DFT results

compound & functional & remark & shortest interatomic distance to Al at the equilibrium adsorption site (lowest in energy) [Å] & height h at the preferred adsorption site, above the top atom of the clean surface [Å] & abs(m_s) of the adatom from Hirshfeld partitioning, lowest-energy adsorption site [Bohr magnetons] \\
\hline
single W adatom on the Al(111) surface whose outermost layer is one-quarter Pt & r2SCAN+rVV10 & the adatom is metastable, as it's lower once it enters or rearranges the surface; the added element's arrangement is assumed & 2.52 & 2.02 & 2.64 \\